DFT results

Within HSE06, the Al_Si–N_Si complex in diamond cubic silicon (charge -1, spin 1/2, about Cs symmetry, nucleus: Si with 4 Si at 2.33 to 2.35 Å, 2.33 Å from the atom with the most spin) (remark: the isotropic part lacks core polarization) is found to have a ²⁹Si Fermi contact term of 10.5 MHz and a ²⁹Si anisotropic hyperfine parameter b (with A∥ = a + 2b) of -0.99 MHz.